1. clean rutile SnO2(110) slab, ordered monolayer of the sulfonic acid C8H18O3S (R-SO3H → RSO3* + H*, R = octyl, H* on a surface anion), 2-molecule cell, 4.66 molecules/nm²: BEEF-vdW on rev-vdW-DF2 geometries (remark: this kind of calculation missed its lab check; sensitive to the slab's thickness; such changes were mostly too negative; not every molecule is bonded to the surface) surface-dipole contribution to the work function change on coating (vacuum-level step, no band bending) -0.66 eV
2. bare tetragonal SrTiO3(001), SrO-ended, ordered monolayer of the carboxylic acid C11H5F17O2 (R-COOH → RCOO* + H*, R = 1H,1H,2H,2H-perfluorodecyl, H* on a surface anion), 2.2 molecules per nm², 2 per cell: optB88-vdW on rev-vdW-DF2 geometries (remark: this kind of calculation missed its lab check; such changes were mostly too negative) surface-dipole contribution to the work function change on coating (vacuum-level step, no band bending) 1.61 eV